Simulation summary

## Hf₂V₂C₃N (No. 47), in the Hf₂Ta₂C₃N lattice
LDA results
electronic DOS in a window of about ±0.2 eV centered on the Fermi energy: 0.417 states/eV per atom

## BeCdSe2 (P-4m2)
r²SCAN results
lattice parameter a: 3.916 Å
cell length c: 5.876 Å
ρ: 5.150 g/cm3
⟨d_NN⟩: 2.374 Å
shortest Cd nearest-neighbour distance: 2.626 Å
maximum first-shell Cd–neighbour separation r_max: 2.626 Å

## MnAu2Ga (Fm-3m)
r²SCAN results
lowest optical phonon frequency at Γ (imaginary shown as negative): 75.04 1/cm

## MgCdSSe (No. 156), under 1 GPa
r²SCAN results
volume change: -1.743 %

## In₄AlP₄As (No. 119), under 1 GPa
r²SCAN results
volume per atom: 25 Å3/atom

## Ru₂O₃ (No. 15), in the Nb₂O₃ lattice
LDA results
electronic DOS in a window of about ±0.2 eV centered on the Fermi energy: 0.701 states/eV per atom

## Ag₂CdHfS₂Te₂ (No. 42)
PET-OMat-S (machine-learned potential) results
ΔH_f: -0.5 eV per atom

## Lu₃S₄ (No. 12)
SevenNet-l3i5 (machine-learned potential) results
volume per atom: 23 Å3/atom

## Al₆PAs₂Sb₃ (No. 156)
GGA-PBEsol results
arithmetic mean of the Voigt and Reuss shear moduli: 32.39 GPa
Hill Young's modulus E_H: 82.85 GPa
C11: 109.2 GPa
C12: 42.18 GPa
C13: 32.29 GPa

## SnZn3Se2Te2 (Amm2)
vdW-DF3-opt1 results
electron band mass: 0.33 mₑ

## Cs3Au2I (Immm), -3% uniaxial strain along [001], other dimensions held
HSE results
calculated energy band gap: 3.3 eV

## Ag₂Au (No. 71)
HSE results
calculated energy band gap: 0.0 eV